When Si(OEt)4 adsorbed on bare α-Al2O3(0001) (not dissociated, surface concentration 0.73E14 cm-2) is calculated with r2SCAN+rVV10, the net QTAIM charge of the adsorbate is -0.03 e and the vacuum energy level shift on adsorption is -1.10 eV. When SiI2OCH3(ads) on TaSi2(10-12) with Si termination is calculated with rev-vdW-DF2, the net atoms-in-molecules (AIM) charge of the adsorbate is -0.64 e, the adsorption-induced work function change at a coverage of one adsorbate per 1.53 nm² is -0.42 eV and the highest harmonic wavenumber of the adsorbate is 3057 cm^-1. We ran r2SCAN+rVV10 on SiH3(NMe2) adsorbed on hydroxylated monoclinic HfO2(-111), with 2.3 terminal OH, 2.3 bridging OH and 2.3 H2O per nm² (not dissociated, surface concentration 0.76E14 cm-2) and found that its net QTAIM charge of the adsorbate is 0.24 e and its vacuum energy level shift on adsorption is -0.01 eV. We ran r2SCAN+rVV10 on tBuCOOH adsorbed on amorphous SiO2 with 2.1 OSiMe3 and 2.1 OH per nm² (not dissociated, surface concentration 0.69E14 cm-2) (remark: distant slab atoms move, so it may depend on the cell's size; one small patch, and a learned potential made the glass; the surface is metastable, as it has a lower form; at best metastable, as a reacted form is lower in r2SCAN+rVV10) and found that its net QTAIM charge of the adsorbate is -0.01 e and its vacuum energy level shift on adsorption is -0.39 eV. When HfCl4 on clean Si(100)-p(2×2) with buckled dimers (not dissociated, surface concentration 0.85E14 cm-2) is calculated with r2SCAN+rVV10 (remark: at best metastable, as a reacted form is lower in r2SCAN+rVV10), the net QTAIM charge of the adsorbate is -0.31 e and the vacuum energy level shift on adsorption is 0.24 eV. We ran rev-vdW-DF2 on the SiCl adsorbate on the Ni/Si-terminated NiSi(111) facet and found that its net atoms-in-molecules (AIM) charge of the adsorbate is -0.08 e, its adsorption-induced work function change at a coverage of one adsorbate per 1.16 nm² is 0.21 eV and its highest harmonic wavenumber of the adsorbate is 492 cm^-1. When adsorbed ZrCl4 on rutile TiO2(110) after fluorination to 5.2 terminal plus 5.2 bridging F per nm² (not dissociated, surface concentration 0.87E14 cm-2) is calculated with r2SCAN+rVV10 (remark: the surface is metastable, as it has a lower form), the net QTAIM charge of the adsorbate is 0.23 e and the vacuum energy level shift on adsorption is 0.61 eV. We ran rev-vdW-DF2 on cyclo[C(CH2CH3)CH2CH2CHCH] adsorbate on the Ni-terminated δ-Ni2Si(100) facet (axes b < a < c) and found that its net atoms-in-molecules (AIM) charge of the adsorbate is -0.04 e, its adsorption-induced work function change at a coverage of one adsorbate per 1.05 nm² is -1.00 eV and its highest harmonic wavenumber of the adsorbate is 3097 cm^-1.